Computed values

Interstitial Cr in diamond cubic Si (Fd-3m) (charge +1, spin 5/2, about Td symmetry, nucleus: Si with 4 Si at 2.35 to 2.36 Å, 5.95 Å from the atom with the most spin, mean of 12 alike) was studied in DD-PBE0 on HSE06 geometries, where its local spin population from Voronoi analysis equals 0.007 electrons.